Calculated properties

At the r2SCAN level, the bcc Mo Σ13(510)[001] symmetric tilt GB with Ta solute (1.32 at/nm² of solute) (remark: this method missed its lab check) shows a min. E$_{seg}$, E(most stable segregation site) − E(most stable site in bulk Mo) of -0.35 eV.